{"compound": "NaNbTe2", "space_group": "R3m", "method": "r2SCAN+rVV10 with independent particles and G0W0's gap", "remark": "on G0W0's gap", "limiting solar efficiency of a film 500 nm thick [%]": 19.2, "absorption coefficient at 1064 nm [per μm]": 5.52}